According to LAK on r2SCAN geometries, an O atom (neighbours Ga at 1.86 Å (which has 4 O), Ga at 1.87 Å (3 O), Ga at 1.94 Å (4 O); 3.0 Å from the defect) at an O vacancy (charge +1; the missing O was bonded to 1 Ga and 2 Zn; nearest metals Ga at 1.8 Å, Zn at 2.6 Å, Zn at 2.8 Å, In at 3.0 Å and Ga at 3.7 Å) in low-density amorphous InGaZnO₄ (4.75 g/cm³) (remark: not checked against measurements; a learned potential made the glass; this form is never the stable one in HSE06) has an isotropic ¹⁷O hyperfine constant a_iso of -47.7 MHz, an oxygen-17 principal hyperfine parameter A of smallest magnitude of -36.1 MHz, a ¹⁷O HFC tensor principal value of intermediate magnitude of -36.4 MHz and a largest-magnitude principal value of the ¹⁷O hyperfine tensor of -70.8 MHz.